First-principles data

r2SCAN+U gives MgVP₂O₇ (P2₁/c) an occupation n_3d per V atom of 3.4, a centre of gravity of the occupied V 3d states with respect to the top of the valence band of -0.67 eV, an occupation n_3p per P atom of 1.0, a centre of gravity of the occupied P 3p states with respect to the top of the valence band of -7.93 eV, an occupation n_2p per O atom of 4.9 and a centre of gravity of the occupied O 2p states with respect to the top of the valence band of -5.72 eV.

r²SCAN predicts that Tm₂CdS₄ (Fd-3m) has a Vzz(Cd) of 0.00 ×10²¹ V/m², a Vzz(S) of 5.60 ×10²¹ V/m², an asymmetry parameter η of the S EFG tensor of 0.00, a S quadrupolar coupling constant CQ (absolute value) of 9.40 MHz and a highest nuclear quadrupole resonance frequency of sulfur of 4.70 MHz.